Calculated properties

Q: What does r2SCAN ΔSCF on r2SCAN+rVV10 geometries give for a surface Al atom (bonded to 3 O, and to C of the adsorbate; 0.3 Å above the adsorbate-free surface's top heavy atom) beside reacted AlMe2(OiPr) (split into C4H10AlO (on Al and O) and CH3 (on Al)) on clean α-Al₂O₃(0001) slab (coverage 0.73 per nm²) (remark: its lab check passed, but had no case like this; other products may be lower)?
A: The core-level Al 2p3/2 binding-energy shift (relative to the substrate's own line) is 0.58 eV, the initial-state part of the Al 2p3/2 shift (relative to the substrate's own line) is 0.31 eV and the final-state (screening) part of the Al 2p3/2 shift (relative to the substrate's own line) is 0.27 eV.